First-principles data

Compound & Space group & System & experiment & Functional & Result \\
\hline
KNa$_3$TeO$_5$ & C2/m & - & - & r2SCAN+rVV10 & ρ 3.57 g/cm³; energy relative to competing phases 33 meV/atom; cohesive energy (E$_{coh}$) 3.80 eV per atom \\
Na$_2$SnF$_6$ & C2/m & spin polarization neglected & Na2SnF6 (tetragonal): density = 3.64 g/cm³ & r2SCAN+U & ρ 2.70 g/cm³ \\